GeNi2Pd3Si4 (Amm2, #38) by PBEsol → D(E) averaged from about 0.2 eV below to about 0.2 eV above E_F 0.444 states/eV per atom
intermetallic Lu2ZnNi2 (Immm, #71), ε_[100] = -1.5%, uniaxial by PBEsol → D(E) averaged from about 0.2 eV below to about 0.2 eV above E_F 0.619 states/eV per atom, energy difference ΔE with respect to the unstrained lattice 1.510 meV/atom, uniaxial stress (tension positive) -1.715 GPa